Computed values

Compound	Space group	Functional	Result
LaNi2Si	Cmcm	r²SCAN	electrons per atom (filled shells, Si 3p) 3.0; band centre from the Fermi level (filled shells, Si 3p) -3.44 eV
Cu2Pd9Rh	P4/mmm	r²SCAN	calculated band gap 0.00 eV
AuSc4Se3	P2/c	r²SCAN	volume 20.8 Å³/atom
Al4CaTa2	I4/mmm	r²SCAN	permittivity at 633 nm (ε1) 2.5; permittivity at 633 nm (ε2) 16
AgMnO4P	P-1	r²SCAN+U shifted to the HSE06 gap	refractive index at long wavelengths 1.81; electronic permittivity 3.27; refractive index at 589 nm 1.84; birefringence at long wavelengths 0.016; birefringence at 589 nm 0.018; Abbe number 43
Ba3In4Rh2	C2/m	r²SCAN	volume 29.8 Å³/atom
Ag5BiTe4	Pmmn	r²SCAN+rVV10	electrons per atom (filled shells, Ag 4d) 9.9; band centre from the valence band top (filled shells, Ag 4d) -4.52 eV; electrons per atom (filled shells, Bi 6s) 2.0; band centre from the valence band top (filled shells, Bi 6s) -11.15 eV; electrons per atom (filled shells, Bi 6p) 2.6; electrons per atom (filled shells, Te 5s) 1.9
AgInSe3Zr	P21/m	r²SCAN+rVV10	elastic constant (C46) 2.6 GPa